r2SCAN+rVV10 gives MgHgSe<sub>2</sub> (Pmn2<sub>1</sub>, #31) a static dielectric constant κ of 12.6.
r2SCAN gives Li2TiN2 (P-3m1) a static dielectric constant κ of 153.4.
HSE06 gives BaSnO<sub>2</sub> (P2<sub>1</sub>/c, #14) a static dielectric constant κ of 17.6.
r2SCAN gives Sc<sub>2</sub>HfO<sub>5</sub> (Cmcm, #63) a static dielectric constant κ of 12.9.
r2SCAN predicts that ZnTe6O13 (R-3) has a static dielectric constant κ of 26.2.
r2SCAN predicts that MgGaO(BO3) (Pnma) has a static dielectric constant κ of 9.6.
r2SCAN predicts that Ca2ZnN2 (I4/mmm) has a static dielectric constant κ of 14.0.
r2SCANh gives Cu<sub>2</sub>HgSiSeS<sub>3</sub> (Pmn2<sub>1</sub>, #31) a static dielectric constant κ of 12.0.
r2SCAN+U, with HSE06's ε∞ gives BaNi2(AsO4)2 (R-3) a static dielectric constant κ of 10.0.
r2SCAN gives Na<sub>8</sub>Si<sub>7</sub>O<sub>18</sub> (R-3m, #166) a static dielectric constant κ of 7.8.
r2SCAN+U, with HSE06's ε∞ predicts that MnVSbO6 (Pbcn) has a static dielectric constant κ of 14.3.
r2SCAN0 predicts that CaSc<sub>2</sub>O<sub>4</sub> (Pnma, #62) has a static dielectric constant κ of 17.6.
r2SCAN gives LiNbO3-type ZnSnO<sub>3</sub> (R3c, #161) a static dielectric constant κ of 15.8.
r2SCAN predicts that Mg2NbN3 (Cmc21) has a static dielectric constant κ of 10.4.
r2SCAN0 predicts that Li<sub>2</sub>PdF<sub>6</sub> (P4<sub>2</sub>/mnm, #136) has a static dielectric constant κ of 6.0.
r2SCANh gives alpha-BiTaO<sub>4</sub> a static dielectric constant κ of 53.7. Measurements on BiTaO4 (phase not stated) find a static permittivity of 43.5 (ceramic, microwave frequency).